Calculated properties

| formula | space group | functional | result |
|---|---|---|---|
| rhombohedral Mg$_{3}$Zr$_{2}$ | R$\bar{3}$m | AM05 | density of states within about 0.4 eV of the Fermi level 0.800 states/eV per atom |
| hexagonal TiMnGaC | P6$_{3}$mc | MACE-MPA-0 (machine-learned potential) | elastic constant C44 82.22 GPa; Poisson's ratio (Hill average) 0.215; longitudinal speed of sound in a polycrystal 6.039 km/s; transverse speed of sound in a polycrystal 3.639 km/s; elastic Debye temperature 519.3 K |